{"formula": "L21 CrCo2Ge", "xc": "LDA", "V/N [Å^3/atom]": 11.0}
{"formula": "SnSi4C", "sg": "P3m1", "xc": "r2SCAN+rVV10", "V/N [Å^3/atom]": 18.1}
{"formula": "Ba2CoOsO6 (barium cobalt osmium oxide)", "sg": "P4/mmm", "case": "67% unlike-species pairs, P4/mmm ordering", "xc": "PET-OMat-S (machine-learned potential)", "V/N [Å^3/atom]": 13.8}
{"formula": "CdZnTe2", "sg": "R3m", "xc": "vdW-DF-cx+U", "V/N [Å^3/atom]": 31.1}